Computed values

compound; system; functional; remark; grafting energy per molecule from the vapour onto the ungrafted surface (favourable when negative) [eV]
bare Cu(100) surface; ordered monolayer of the phosphonic acid C10H6F17O3P (R-PO(OH)2 → RPO3H* + ½ H2, R = 1H,1H,2H,2H-perfluorodecyl), Γ = 2.25 molecules nm⁻², 1/cell; optB88-vdW on rev-vdW-DF2 geometries; not checked against measurements; -2.61